When Ge substituting for Ga (next to 2 As and 2 P) in Ga4P3As [Amm2] (1 in 16) is calculated with PBE+D3(BJ) (remark: doubtful: it includes the strain energy of another functional's geometry), the ΔE_sub is 1.51 eV. When an iodine-for-sulfur substitution (I_S) in Cd2SSe [P4/mmm] (1 in 8) is calculated with DFT (PBE) (remark: doubtful: it includes the strain energy of another functional's geometry), the ΔE_sub is 0.12 eV. When Sn substituting for Al in ScAlAs2 [R-3m] (1 in 7) is calculated with vdW-DF (remark: doubtful: it includes the strain energy of another functional's geometry), the ΔE_sub is 1.20 eV. When a tantalum-for-zirconium substitution (Ta_Zr) in Zr2TiSe6 [C2/m] (1 in 6) is calculated with vdW-DF-cx (remark: doubtful: it includes the strain energy of another functional's geometry), the ΔE_sub is 1.95 eV. We ran PET-OMat-S (machine-learned potential) on Ga substituting for Si (site 3 of 4) in SnSi7 [P-4m2] (1 in 28) and found that its ΔE_sub is 0.23 eV. When a hafnium-for-zirconium substitution (Hf_Zr) in Zr3TaC4 [Pm-3m] (1 in 12) is calculated with DFT (PBEsol), the ΔE_sub is -0.15 eV. When Ge substituting for Sb in AuSb2 [Pa-3] (1 in 16) is calculated with PET-OMat-S (machine-learned potential), the ΔE_sub is 0.13 eV. When a selenium-for-antimony substitution (Se_Sb) in Al4As3Sb [Pmm2] (1 in 4) is calculated with PBE+D3(BJ) (remark: doubtful: it includes the strain energy of another functional's geometry), the ΔE_sub is -0.31 eV.